Calculated properties

With DFT-PBEsol, we obtain for Zr5Zn2Al in I4/mmm, tetragonal an enthalpy of formation of -0.29 eV/atom.
With DFT-HSE06, we obtain for rutile TaO2 in P42/mnm (remark: doubtful: it includes the strain energy of another functional's geometry) an enthalpy of formation of -2.63 eV/atom.
Calculations on V2MoSe6 in P-1, triclinic with BEEF-vdW (remark: doubtful: it includes the strain energy of another functional's geometry) yield an enthalpy of formation of -0.57 eV/atom.
With optB88-vdW, we obtain for NbRhCu2Ni2 in Imm2, orthorhombic (remark: doubtful: it includes the strain energy of another functional's geometry) an enthalpy of formation of -0.17 eV/atom.
Calculations on HfZr2VTe8 in P2/m, monoclinic with rVV10 yield an enthalpy of formation of -0.66 eV/atom.
With DFT-PBEsol, we obtain for Ca2LaPt2PdGa3 in Amm2, orthorhombic an enthalpy of formation of -0.85 eV/atom.
Calculations on Sc3CP in Cmcm, orthorhombic with optB88-vdW (remark: doubtful: it includes the strain energy of another functional's geometry) yield an enthalpy of formation of -1.07 eV/atom.
Calculations on HgS in R3m with DFT (LDA) yield an enthalpy of formation of -0.36 eV/atom. Measurements on HgS (α (cinnabar), P3121) find a formation enthalpy of -58.2 kJ/mol (298 K).
With PET-OMAD-S (machine-learned potential), we obtain for ordered Zr3Ge0.5Si0.5 in P-6m2, hexagonal an enthalpy of formation of -0.44 eV/atom.
With BEEF-vdW, we obtain for MnPt4Zn3 in Pmmm, orthorhombic (remark: doubtful: it includes the strain energy of another functional's geometry) an enthalpy of formation of -0.51 eV/atom.
With PET-OMat-S (machine-learned potential), we obtain for Ni3Au3Sn2 in Pm an enthalpy of formation of -0.05 eV/atom.
With rSCAN, we obtain for BeCu2GeSe4 in I-4 (remark: doubtful: it includes the strain energy of another functional's geometry) an enthalpy of formation of -0.46 eV/atom.
With DFT-r2SCAN, we obtain for KHBr2 in I4/mcm, tetragonal an enthalpy of formation of -1.24 eV/atom.
Calculations on La3Ni2 in I4/mmm with DFT (LDA) (remark: doubtful: it includes the strain energy of another functional's geometry) yield an enthalpy of formation of -0.14 eV/atom.
With DFT-PBEsol, we obtain for Fe2CrCSn in P4/mmm, tetragonal an enthalpy of formation of -0.04 eV/atom.
With PET-OMat-S (machine-learned potential), we obtain for BiHf5N4 in C2/m, monoclinic an enthalpy of formation of -1.19 eV/atom.
Calculations on Y2CoReCSi2 in Cm, monoclinic with DFT (LDA) (remark: doubtful: it includes the strain energy of another functional's geometry) yield an enthalpy of formation of -0.72 eV/atom.
With DFT-r2SCAN, we obtain for CdYCu4 in F-43m, cubic an enthalpy of formation of -0.25 eV/atom.
With r²SCAN+rVV10, we obtain for Cs2Sc2Bi2S in I4/mmm an enthalpy of formation of -1.20 eV/atom.
With DFT-r2SCAN, we obtain for ZrAu8 in I4/mmm, tetragonal an enthalpy of formation of -0.19 eV/atom.
With DFT-HSE06, we obtain for Cr2FeGaN in P4/mmm, tetragonal (remark: doubtful: it includes the strain energy of another functional's geometry) an enthalpy of formation of 0.06 eV/atom.
With DFT-r2SCAN, we obtain for La2PdAuAg4 in P1, triclinic (P1 atomic arrangement with 33% mixed pairs) an enthalpy of formation of -0.40 eV/atom.
With PET-OMAD-S (machine-learned potential), we obtain for Cd2Hg4Se3S3 in P1, triclinic an enthalpy of formation of -0.32 eV/atom.
Calculations on AgPd4NiSn2 in Amm2, orthorhombic with DFT-r2SCAN (remark: doubtful: it includes the strain energy of another functional's geometry) yield an enthalpy of formation of -0.30 eV/atom.